DFT results

Au6Ag5Sn, (010) film, about 9 Å thick ({11-20} on the underlying hexagonal axes) | LDA | DOS within ~0.2 eV of E_F 0.323 states/eV per atom
Mg2MnGaN4 (magnesium manganese gallium nitride) (No. 31), neutral Ga-on-Mn antisite defect (Ga_Mn), 32-atom cell | B3LYP | calculated highest occupied to lowest unoccupied eigenvalue gap 1.210 eV | total magnetization of the cell 4 μB | highest spin magnetic moment among all atomic sites 1.753 μB